[r2SCAN+rVV10] NiS (space group P-3m1): theoretical density = 4.70 g/cm³, cohesive energy (E_coh) = 4.38 eV atom⁻¹, N(E_F) = 0.831 per eV per atom; vs expt.: NiS (millerite (β), R3m): density 5.27 g/cm³; NiS (millerite, R3m): cohesive energy 4.12 eV per atom
[r2SCAN+rVV10] stannic oxide (space group P321, No. 150): theoretical density = 7.07 g/cm³, cohesive energy (E_coh) = 4.96 eV atom⁻¹; vs expt.: SnO2 (phase not stated): density 6950 kg/m³ (tetragonal); SnO2 (tetragonal, P42/mnm): cohesive energy 4.7372 eV per atom (0 K)
[DFT-r2SCAN] MnFe₃Al₈ (space group P4₂/mnm, No. 136): theoretical density = 4.74 g/cm³, E_hull (compound itself excluded from the hull) = 29 meV atom⁻¹, cohesive energy (E_coh) = 4.06 eV atom⁻¹, N(E_F) = 0.01 per eV per atom
[r2SCAN+rVV10] RhHgCd (space group Pmmm): theoretical density = 11.18 g/cm³, E_hull (compound itself excluded from the hull) = -2 meV atom⁻¹, cohesive energy (E_coh) = 2.75 eV atom⁻¹, N(E_F) = 0.30 per eV per atom
[DFT-r2SCAN] Li₂Zr₂TaN₅ (space group C2, No. 5): theoretical density = 6.67 g/cm³, cohesive energy (E_coh) = 6.16 eV atom⁻¹
[DFT-r2SCAN] HfTc₂O₆ (space group C2/m, No. 12): theoretical density = 7.68 g/cm³, E_hull (compound itself excluded from the hull) = 45 meV atom⁻¹, cohesive energy (E_coh) = 6.33 eV atom⁻¹
[r2SCAN+rVV10] NbNi₂As₃ (space group P6₃/mmc, No. 194): theoretical density = 7.97 g/cm³, E_hull (compound itself excluded from the hull) = 3 meV atom⁻¹, cohesive energy (E_coh) = 4.78 eV atom⁻¹, N(E_F) = 0.36 per eV per atom
[DFT-r2SCAN] Pt₃Ge₅ (space group Pnma, No. 62): theoretical density = 10.88 g/cm³, E_hull (compound itself excluded from the hull) = 129 meV atom⁻¹, cohesive energy (E_coh) = 4.81 eV atom⁻¹, N(E_F) = 0.35 per eV per atom